First-principles data

InGaZnO4 with an amorphous structure, Ga atom (bonded to 4 O; to 5 O without the defect; 2.02 Å from the defect) at an O vacancy holding one H (charge +1; as H on metal; the missing O was bonded to 1 In, 1 Ga and 2 Zn; nearest metals Ga at 2.0 Å, Zn at 2.2 Å, Zn at 2.4 Å, In at 3.0 Å and Ga at 3.1 Å) / DFT-r2SCAN (remark: not checked against measurements; a learned potential made the glass; without the cell's charged background, about 0.2 eV higher per unit of positive charge; with the core hole its sign may differ) / initial-state ΔBE(Ga 1s) vs. the Ga mean in the defect-free film 0.19 eV / initial-state chemical shift of the Ga 1s XPS binding energy from the same atom's defect-free value 0.30 eV